Task: estimate the DFT-r2SCAN result for HfTa2CN2 in P3m1, trigonal (lattice fixed to that of HfZr2CN2).
Answer: density of states within about 0.2 eV of the Fermi energy 0.412 states/eV per atom

As measured, unstrained BN (cubic, F-43m) has a shear modulus of 409 GPa, a Young's modulus of 900 GPa (polycrystal, sintered) and a Poisson's ratio of 0.12 (polycrystal, 298 K).
Q: What does DFT-PBEsol give for c-BN (under uniaxial strain of +1.2% in the [001] direction)?
A: The modulus of rigidity (Hill average) is 382.8 GPa, the VRH Young's modulus is 856.8 GPa, the E(ε) − E(0) is 1.874 meV atom⁻¹, the longitudinal stress in uniaxial tension (+) or compression (−) is 8.704 GPa and the Poisson's ratio νH in the Hill approximation is 0.119.

Task: estimate the PBEsol on HSE06 bands+SOC result for GeC in R-3m, rhombohedral ((0001) in-plane biaxial strain of -1.2%).
Answer: electron mobility averaged over all directions at room temperature 540.4 cm2/V·s and average in-plane electron mobility at room temperature (strain plane) 458.3 cm2/V·s

Q: What does DFT-PBEsol give for VMoN2 in Imm2, orthorhombic?
A: The intrinsic resistivity at 300 K is 12.4 micro-ohm cm.